Calculated properties

We ran hybrid DFT (HSE06) on diffusion of the O vacancy along the (100) twin boundary in monoclinic HfO2 (charge +2) (remark: not checked against measurements; no finite-size charge correction) and found that its migration energy along [010] is 1.00 eV, its migration energy along [001] is 0.83 eV and its lowest-direction migration energy relative to bulk is -0.01 eV.
When an O atom (bonded to 2 Ga and 1 Zn; 3.51 Å from the defect) at interstitial H (charge -1; as H on metal; nearest metals In at 1.9 Å, In at 2.0 Å, Zn at 2.2 Å, Ga at 3.2 Å and Zn at 3.3 Å) in low-density a-InGaZnO₄ (ρ = 5.53 g/cm³) is calculated with LAK on r²SCAN geometries (remark: such values missed their lab check; a learned potential made the glass; usually not the lowest form at this charge), the ¹⁷O NMR quadrupolar coupling parameter C_Q is 4.95 MHz.
We ran HSE06-D3//r²SCAN+rVV10 on Si(nPr)Cl3 adsorbed on dried amorphous SiO2, with strained, exposed Si and 1.4 free OH per nm² (coverage 0.69 per nm², intact) (remark: the same calculation in r2SCAN+rVV10 missed its lab check; one small patch, and a learned potential made the glass; the surface is metastable, as it has a lower form; at best metastable, as a reacted form is lower in r2SCAN+rVV10) and found that its Ead (negative values indicate attraction to the surface) is -0.94 eV.
We ran PBEsol + dilute-defect thermodynamics on a V_Ca center in cubic Al₂Ca (Fd3̄m, #227) (remark: the same calculation in r2SCAN missed its lab check on diffusion in compounds) and found that its effective formation energy at 300 °C in the stoichiometric crystal is 1.68 eV, its effective formation energy at 300 °C with 0.2 at.% excess Al is 0.79 eV and its effective formation energy at 300 °C with 0.2 at.% excess Ca is 2.77 eV.
When an In atom (neighbours O at 2.06, 2.10, 2.13 and 2.17 Å; H at 1.85 Å; nearest metal Ga at 3.10 Å; 1.85 Å from the defect) at an O vacancy holding one H (charge +1; as H on metal; the missing O was bonded to 2 In and 1 Zn; nearest metals In at 1.9 Å, In at 2.2 Å, Zn at 3.0 Å, Ga at 3.2 Å and In at 3.7 Å) in amorphous oxide with a metal composition of In:Ga:Zn = 3:1:1 is calculated with LAK on r²SCAN geometries (remark: such values missed their lab check, which had only other elements; a learned potential made the glass; includes a lasting rearrangement of the glass), the ¹¹⁵In NQCC (C_Q) is 128 MHz and the quadrupolar asymmetry is 0.84.
When intact adsorbed tBuNH2 on pristine CoSi₂(111) terminated by a complete Si–Co–Si triple layer (coverage 0.91 per nm²) is calculated with r²SCAN on r²SCAN+rVV10 geometries, the post-adsorption work function φ is 3.91 eV.
When CH₃NCH₂(ads) on RuAl(100) with Al termination is calculated with rev-vdW-DF2 (remark: this method missed its lab check), the adsorption energy, with more negative values meaning stronger binding is -1.63 eV and the formation energy E_f with respect to gaseous CH₄, NH₃ and H₂ is 1.47 eV.
We ran detailed balance with unit sticking on r²SCAN+rVV10//rev-vdW-DF2 on CuO on Cu(111) (remark: the same calculation in rev-vdW-DF2 missed its lab check on binding energies) and found that its log10 k_des(200 °C) in s⁻¹ is -31.1, its log10 k_des(300 °C) in s⁻¹ is -22.8 and its log10 k_des(400 °C) in s⁻¹ is -17.0.
When the reaction NH2* + Hhfac → hfac* + NH3 (Hhfac = hexafluoroacetylacetone (enol)) on amorphous Si3N4 with 4.3 NH2 and 4.3 NH per nm² (1.16 nm² cell, gas at 10 Pa) is calculated with transition-state theory on r²SCAN+rVV10 (remark: this method missed its lab check on sticking probabilities; a lower path may exist; its edge-sharing tetrahedra may be unusually reactive; one patch of a glass that a learned potential made; the slab has a lower form), the Arrhenius activation energy for reaction from the adsorbed state (250 °C) is 0.81 eV, the lg(A/s⁻¹) for the forward reaction of the adsorbed reactant, T = 250 °C is 12.8, the log k (base 10, k in s⁻¹) for the surface reaction from the adsorbed state at 250 °C is 5.0, the log10 of the reverse rate constant in s⁻¹ at 250 °C is 4.5 and the log10 of the reactive uptake coefficient at 250 °C is -5.8.
We ran HSE06-D3(BJ)//r²SCAN+rVV10 with a ωB97M-V cluster correction on the reaction H(g) + Cl* → HCl(g) (abstraction by a radical) at a surface Ge atom on Cl/Ge(001)-(2×1) (2.56 nm² cell) (remark: r2SCAN+rVV10 missed its lab check on barriers) and found that its surface reaction barrier from the adsorbed reactant, E_act is 0.24 eV, its ETS − E(separated reactants) is 0.25 eV, its barrier for the back reaction of the adsorbed products is 1.44 eV and its overall reaction barrier, maximum energy rise from any state to a subsequent state, including product desorption is 0.26 eV.
When the transition state of the gas-phase reaction Si(CH3)3(NHSi(CH3)3) + Si(OH)3(Si(OH)3) → Si(CH3)3(Si(OH)3) + Si(CH3)3(NHSi(OH)3) (singlet path; second reactant: a molecular model of an oxygen vacancy, which is an Si-Si bond; surface modeled: silica) is calculated with ωB97X-D3(BJ), the d(Si–N) of the breaking bond is 1.90 Å, the MBO of the breaking Si–N bond is 0.73, the d(Si–Si) of the breaking bond is 3.23 Å, the Mayer bond order for the silicon–silicon bond being cleaved is 0.12, the incipient Si–Si bond length is 2.94 Å and the Mayer bond order of the forming Si-Si bond is 0.50.
We ran DD-PBE0 on HSE06 geometries on N on O's site in alpha-Al2O3 (R-3c) (charge +2, spin 1/2, about C1 symmetry) and found that its spin population summed over all Al atoms is 0.02 electrons, its spin population summed over all N atoms is 0.75 electrons and its spin population summed over all O atoms is 0.23 electrons.
We ran r²SCAN+rVV10 on ZnEt2 adsorbed on fluorinated β-Ga2O3(010), with 2.9 terminal F and 8.7 bridging F per nm² (coverage 0.73 per nm², intact) (remark: the surface is metastable, as it has a lower form; at best metastable, as a reacted form is lower in r2SCAN+rVV10; a bond of the surface opens) and found that its min. d(Zn–Ga), adsorbate Zn to surface Ga is 2.79 Å, its min. d(Zn–F), adsorbate Zn to surface F is 2.04 Å, its min. d(C–Ga), adsorbate C to surface Ga is 2.11 Å, its largest change in d(Zn–C) from the free to the adsorbed molecule is 0.275 Å, its largest C-C bond length change, adsorbed minus free molecule is 0.028 Å and its largest change in d(C–H) from the free to the adsorbed molecule is 0.012 Å.
We ran rev-vdW-DF2 on Rh(cyclo[CH₂CHCHCHCHCH]) adsorbed on Rh(211) and found that its shortest Rh(adsorbate)–Rh(surface) bond length is 2.55 Å, its minimum bond length from adsorbed-species carbon to surface rhodium is 2.16 Å, its intramolecular Rh–C bond length of the adsorbed species is 2.11 Å and its longest C-C bond length in the adsorbate is 1.51 Å.
When a layer of atomic H on the Al-terminated Al3Ta(110) surface (10.0 H atoms/nm²) is calculated with r²SCAN+rVV10 on rescaled rev-vdW-DF2 geometries (remark: the same calculation in rev-vdW-DF2 missed its lab check on pure metals), the mean adsorption energy per H atom (H taken from gaseous ½ H2, negative if exothermic) is -0.16 eV.
We ran scalar-relativistic r²SCAN on an isolated system of one neutral chromium atom and one neutral technetium atom (lowest electronic state found) and found that its energy of the second-lowest electron configuration found relative to the lowest at r = 0.9 Å is 0.46 eV, its energy of the second-lowest electron configuration found relative to the lowest at r = 1 Å is 0.41 eV, its energy of the second-lowest electron configuration found relative to the lowest at r = 1.1 Å is 0.25 eV, its energy of the second-lowest electron configuration found relative to the lowest at r = 1.2 Å is 0.09 eV, its energy of the second-lowest electron configuration found relative to the lowest at r = 1.3 Å is 0.04 eV and its energy of the second-lowest electron configuration found relative to the lowest at r = 1.4 Å is 0.01 eV.